First-principles data

## amorphous oxide of In and Zn in the atomic ratio 1:2, O atom (bonded to 1 In and 3 Zn; 2.73 Å from the defect) at an O vacancy holding one H (charge +1; as H on metal; the missing O was bonded to 1 In and 3 Zn; nearest metals Zn at 1.7 Å, Zn at 2.0 Å, Zn at 2.3 Å, In at 2.8 Å and In at 3.1 Å)
HSE06 on r²SCAN geometries results
remark: such values missed their lab check; a learned potential made the glass; includes a lasting rearrangement of the glass; the sign means little, as η is near 1
¹⁷O quadrupole coupling constant (C_Q): -2.39 MHz

## amorphous oxide of Ga and Zn in the atomic ratio 5:1, O atom (bonded to 2 Ga and 1 Zn; 3.89 Å from the defect) at interstitial H (charge -1; as a hydroxyl; nearest metals Ga at 2.4 Å, Ga at 2.5 Å, Ga at 2.5 Å, Ga at 2.6 Å and Zn at 2.6 Å)
r2SCAN meta-GGA results
remark: such values missed their lab check; a learned potential made the glass; metals trap two of the electrons; includes a lasting rearrangement of the glass
¹⁷O quadrupole coupling constant (C_Q): 5.89 MHz
η (EFG): 0.72